Simulation summary

[PBEsol] hydroxylated α-Al2O3(0001) slab bearing 15.3 bridging OH per square nanometer of surface, band of the O-H stretch of hydrogen-bonded OH bonded to two Al (the higher in wavenumber of 2 such; one mode per cell) at the reacting site after the step O-H* + Hf(OMe)4 → O-Hf(OMe)3* + MeOH, supercell cross-section 1.4 nm² (remark: not checked against measurements; the product may have lower forms): IIR per cell (E ⊥ surface) = 330 km/mol
[PBEsol] hydroxylated (101) face of α-cristobalite SiO2 with 4.9 OH nm⁻² present as single silanols, band of the Si-O stretch of OH bonded to Si (mixed with the motion of the slab's own bonds; one mode per cell) at the reacting site before the step O-SiH3* + H2O → O-SiH2(OH)* + H2 (earlier: SiH3(NiPr2) binds at O-H and loses NiPr2 as HNiPr2), supercell cross-section 1.6 nm² (remark: not checked against measurements): IIR per cell (E ⊥ surface) = 21 km/mol
[rev-vdW-DF2] Si (001) (2×1 phase, H-capped elsewhere), band of the symmetric Si-H stretch of SiH3 bonded to Ge (2 modes per cell) at the reacting site after the step Si2H6(g) → SiH3* + SiH3* (at neighbouring atoms of two dimers in one row (bare Ge and bare Ge)), supercell cross-section 2.4 nm² (remark: not checked against measurements; the product may have lower forms): IIR per cell (E ⊥ surface) = 36 km/mol
[rev-vdW-DF2] otherwise H-covered Ge(001)-2×1, with its top layer of Si, band of the bend of SiH bonded to two Ge (the higher in wavenumber of 2 such; one mode per cell) at the reacting site after the step Cl* + H* → HCl(g) (with both atoms from the first of two neighbouring top atoms that aren't dimerised (SiH-Cl and SiH-H); each site atom also has an outer H), 2.6 nm² cell (remark: not checked against measurements; the product may have lower forms): IIR per cell (E ⊥ surface) = 0.0 km/mol
[r²SCAN+rVV10] HfO2 (amorphous, surface OH: 6.7 nm⁻²), band of the bend of OH bonded to two Hf (the 5th highest in wavenumber of 5 such; one mode per cell), supercell cross-section 1.2 nm² (remark: not checked against measurements; one small patch, and a learned potential made the glass): IIR per cell (E ⊥ surface) = 30 km/mol
[PBEsol] (0001) surface of β-Si3N4 bearing 6.0 NH2 and 6.0 NH per square nanometer, band of the twist of NH2 bonded to Hf and Si (mixed with the rock of NH2 bonded to Hf and Si; the lower in wavenumber of 2 such; one mode per cell) at the reacting site after the step N-HfCl3* + NH3 → N-HfCl2(NH2)* + HCl (earlier: HfCl4 binds at N-H and loses Cl as HCl), supercell cross-section 1.5 nm² (remark: not checked against measurements; the product may have lower forms): IIR per cell (E ⊥ surface) = 0.8 km/mol